| Crystal | System | Method | Remark | IR band intensity per simulation cell (electric field along the surface normal) [km/mol] |
|---|---|---|---|---|
| α-cristobalite SiO2(101) with 4.9 single silanols per nm² | band of the Si-O stretch of OH bonded to Si (mixed with the bend of OH bonded to Si; motion of the slab's own bonds; the higher in wavenumber of 2 such; one mode per cell) at the reacting site before the step O-SiMe3* + ZrCp(NMe2)3 → O-Zr(C5H5)(NMe2)2* + SiMe3(NMe2) (earlier: SiMe3(NMe2) binds at O-H and loses NMe2 as HNMe2), 1.6 nm² cell | DFT (PBEsol) | not checked against measurements | 0.0 |
| H-terminated Si(100)-(2×1) (one H per dimer atom) | band of the symmetric Si-Cl stretch of Cl bonded to Si (mixed with the Si-Si stretch of Si bonded to three Cl and Si; motion of the slab's own bonds; one mode per cell) at the reacting site after the step Si-H* + SiCl4 → Si-SiCl3* + HCl, cell area 1.2 nm² | DFT (PBEsol) | not checked against measurements; the product may have lower forms; less sure, as it couples to atoms that were held | 7.5 |